Calculated properties

hybrid DFT (HSE06) gives Y3Ag2Al (P-3m1, No. 164) a density of states within about 0.2 eV of the Fermi level of 0.580 states/eV per atom.

DFT-LDA gives Ta2RhCo (P4/mmm) a density of states within about 0.2 eV of the Fermi level of 0.873 states/eV per atom.

WC predicts that orthorhombic SrCuO2 ((010) biaxial strain, ε∥ = -3%, ε⊥ = 0) (remark: doubtful: a missing or small moment may come from starting with too little spin, or none) has a density of states within about 0.2 eV of the Fermi level of 0.170 states/eV per atom.

hybrid DFT (HSE06) predicts that La4NiGa3 (Pmm2, No. 25) has a density of states within about 0.2 eV of the Fermi level of 0.685 states/eV per atom.

r²SCAN+rVV10 predicts that Ge3STe5 (P3m1, No. 156) (remark: doubtful) has a density of states within about 0.2 eV of the Fermi level of 0.446 states/eV per atom.

DFT (PBEsol) gives CaPtGaAl2 (I4mm, No. 107) a density of states within about 0.2 eV of the Fermi level of 0.403 states/eV per atom, a shear modulus (Hill average) of 36.79 GPa, a Young's modulus (Hill average) of 96.64 GPa, an elastic constant C11 of 124.0 GPa, an elastic constant C12 of 48.94 GPa and an elastic constant C13 of 74.29 GPa.

DFT (PBEsol) gives Ti2PdN (P6_3/mmc, No. 194) a density of states within about 0.2 eV of the Fermi level of 0.784 states/eV per atom, a shear modulus (Hill average) of 74.55 GPa, a Young's modulus (Hill average) of 199.4 GPa, an elastic constant C11 of 321.8 GPa, an elastic constant C12 of 160.8 GPa and an elastic constant C13 of 123.9 GPa.

MS-B86bl predicts that D019 Fe3Ga (biaxially strained by -0.8% in the (10-10) plane) has a density of states within about 0.2 eV of the Fermi level of 0.558 states/eV per atom, a spin polarisation near the Fermi level of -46.49 %, a largest spin moment on one atom of 2.358 μB, an energy relative to the unstrained cell of 1.608 meV/atom and a mean in-plane stress, positive in tension of -2.118 GPa. As measured, unstrained Fe3Ga (Fm-3m) has an ordered moment of 1.5 μB (for Fe, 298 K, site A).

DFT (PBEsol) predicts that Y4P3Sb (Cmmm, No. 65) (with the lattice vectors of Y4As3Sb) has a density of states within about 0.2 eV of the Fermi level of 0.124 states/eV per atom.

OFR2 gives Mo2P3 (P-6m2, No. 187) (biaxially strained by +1.5% in the (0001) plane) a density of states within about 0.2 eV of the Fermi level of 0.210 states/eV per atom, an energy relative to the unstrained cell of 5.678 meV/atom and a mean in-plane stress, positive in tension of 3.907 GPa.

DFT-LDA gives CrAg3Se4 (P-43m) a density of states within about 0.2 eV of the Fermi level of 0.869 states/eV per atom and a largest spin moment on one atom of 0.000 μB.

mBEEF predicts that L21 FeCo2Ga has a density of states within about 0.2 eV of the Fermi level of 0.333 states/eV per atom, a mean Fermi velocity of 5.317 10⁵ m/s, a spin polarisation near the Fermi level of 18.29 % and a largest spin moment on one atom of 2.865 μB.

DFT (r2SCAN) gives Mo2Ru3Ni (P3m1) a density of states within about 0.2 eV of the Fermi level of 1.019 states/eV per atom.

MS1 predicts that HgRh2NiC (P4/mmm, No. 123) has a density of states within about 0.2 eV of the Fermi level of 0.369 states/eV per atom.

mBEEF gives LaRh3Ga2 (P6/mmm) (remark: doubtful) a density of states within about 0.2 eV of the Fermi level of 0.574 states/eV per atom.

DFT (r2SCAN) gives MoB3 (R-3m) a density of states within about 0.2 eV of the Fermi level of 0.113 states/eV per atom.

rSCAN gives Ir2AlGa (Fm-3m) (on the lattice of Ir2ZnGa) a density of states within about 0.2 eV of the Fermi level of 0.395 states/eV per atom and a mean Fermi velocity of 3.698 10⁵ m/s.

optB88-vdW predicts that CaScSb (P4/nmm) has a density of states within about 0.2 eV of the Fermi level of 1.073 states/eV per atom.

AM05 predicts that Hf3TaCN3 (P3m1, No. 156) has a density of states within about 0.2 eV of the Fermi level of 0.234 states/eV per atom.

revTPSS predicts that Nb3W2 (I4/mmm, No. 139) has a density of states within about 0.2 eV of the Fermi level of 0.829 states/eV per atom.

DFT (r2SCAN) gives VCo (Pm-3m, No. 221) a density of states within about 0.2 eV of the Fermi level of 0.503 states/eV per atom, a mean Fermi velocity of 3.117 10⁵ m/s, a spin polarisation near the Fermi level of 68.29 % and a largest spin moment on one atom of 1.551 μB.

DFT-LDA gives Hf2CoCuGe2 (P3m1, No. 156) a density of states within about 0.2 eV of the Fermi level of 0.247 states/eV per atom.

DFT (r2SCAN) gives Cu3Au-type TiIr3 (biaxially strained by +2% in the (001) plane) a density of states within about 0.2 eV of the Fermi level of 0.653 states/eV per atom, a mean Fermi velocity of 4.937 10⁵ m/s, an energy relative to the unstrained cell of 16.64 meV/atom and a mean in-plane stress, positive in tension of 9.031 GPa.

hybrid DFT (HSE06) predicts that SrFePtP2 (I-4m2) has a density of states within about 0.2 eV of the Fermi level of 0.348 states/eV per atom, a shear modulus (Hill average) of 57.25 GPa, a Young's modulus (Hill average) of 143.9 GPa, an elastic constant C11 of 230.2 GPa, an elastic constant C12 of 78.03 GPa and an elastic constant C13 of 56.90 GPa.